Calculated properties

Task: estimate the HSE06 + SOC result for the Si$_{1-x}$Ge$_x$ (x = 0.34375)–Si$_{1-x}$Ge$_x$ (x = 0.625) heterointerface, coherently strained to (001)-oriented Si.
Answer: conduction band offset of Si$_{0.375}$Ge$_{0.625}$ with respect to Si$_{0.65625}$Ge$_{0.34375}$ 0.112 eV, valence band offset of Si$_{0.65625}$Ge$_{0.34375}$ with respect to Si$_{0.375}$Ge$_{0.625}$ -0.295 eV, computed energy gap of Si$_{0.65625}$Ge$_{0.34375}$ 0.875 eV and computed energy gap of Si$_{0.375}$Ge$_{0.625}$ 0.693 eV

Task: estimate the HSE06 + SOC result for the AlAs$_{1-x}$Sb$_x$ (x = 0.5625)–GaAs$_{1-x}$Sb$_x$ (x = 0.375) heterointerface, coherently strained to (001)-oriented InP.
Answer: conduction band offset of GaAs$_{0.625}$Sb$_{0.375}$ with respect to AlAs$_{0.4375}$Sb$_{0.5625}$ -0.484 eV, valence band offset of AlAs$_{0.4375}$Sb$_{0.5625}$ with respect to GaAs$_{0.625}$Sb$_{0.375}$ -0.358 eV, computed energy gap of AlAs$_{0.4375}$Sb$_{0.5625}$ 1.480 eV and computed energy gap of GaAs$_{0.625}$Sb$_{0.375}$ 0.637 eV

Q: What does HSE06 + SOC give for Al0.25Ga0.75As0.1875P0.8125/AlAs0.125P0.875 on AlAs0.125P0.875(110)?
A: The conduction band offset of AlAs$_{0.125}$P$_{0.875}$ with respect to Al$_{0.25}$Ga$_{0.75}$As$_{0.1875}$P$_{0.8125}$ is -0.448 eV, the valence band offset of Al$_{0.25}$Ga$_{0.75}$As$_{0.1875}$P$_{0.8125}$ with respect to AlAs$_{0.125}$P$_{0.875}$ is 0.481 eV, the computed energy gap of Al$_{0.25}$Ga$_{0.75}$As$_{0.1875}$P$_{0.8125}$ is 2.139 eV and the computed energy gap of AlAs$_{0.125}$P$_{0.875}$ is 2.172 eV.

Task: estimate the HSE06 + SOC result for the InAs$_{1-x}$P$_x$ (x = 0.3125)–InAs$_{1-x}$P$_x$ (x = 0.75) heterointerface, coherently strained to (110)-oriented GaSb.
Answer: conduction band offset of InAs$_{0.25}$P$_{0.75}$ with respect to InAs$_{0.6875}$P$_{0.3125}$ 0.102 eV, valence band offset of InAs$_{0.6875}$P$_{0.3125}$ with respect to InAs$_{0.25}$P$_{0.75}$ 0.115 eV, computed energy gap of InAs$_{0.6875}$P$_{0.3125}$ 0.421 eV and computed energy gap of InAs$_{0.25}$P$_{0.75}$ 0.638 eV

Task: estimate the HSE06 + SOC result for AlSb/InAs0.875Sb0.125 on GaSb(001).
Answer: conduction band offset of InAs$_{0.875}$Sb$_{0.125}$ with respect to AlSb -1.377 eV, valence band offset of AlSb with respect to InAs$_{0.875}$Sb$_{0.125}$ 0.056 eV, computed energy gap of AlSb 1.456 eV and computed energy gap of InAs$_{0.875}$Sb$_{0.125}$ 0.135 eV

Task: estimate the a dielectric-dependent hybrid + SOC result for the NaNbO$_3$–KTaO$_3$ heterointerface, coherently strained to (001)-oriented NaNbO$_3$ (remark: this method failed a lab check: barrier for electrons).
Answer: conduction band offset of KTaO$_3$ with respect to NaNbO$_3$ 0.280 eV

Q: What does HSE06 + SOC give for InP/In0.875Ga0.125As0.125P0.875 on InP(001)?
A: The conduction band offset of In$_{0.875}$Ga$_{0.125}$As$_{0.125}$P$_{0.875}$ with respect to InP is -0.049 eV, the valence band offset of InP with respect to In$_{0.875}$Ga$_{0.125}$As$_{0.125}$P$_{0.875}$ is -0.096 eV, the computed energy gap of InP is 1.384 eV and the computed energy gap of In$_{0.875}$Ga$_{0.125}$As$_{0.125}$P$_{0.875}$ is 1.239 eV.

Q: What does HSE06 + SOC give for the GaAs$_{1-x}$Sb$_x$ (x = 0.5625)–Zn$_x$Cd$_{1-x}$Se (x = 0.375) heterointerface, coherently strained to (110)-oriented InP (remark: this method failed a lab check: barrier for electrons)?
A: The conduction band offset of Zn$_{0.375}$Cd$_{0.625}$Se with respect to GaAs$_{0.4375}$Sb$_{0.5625}$ is -0.381 eV.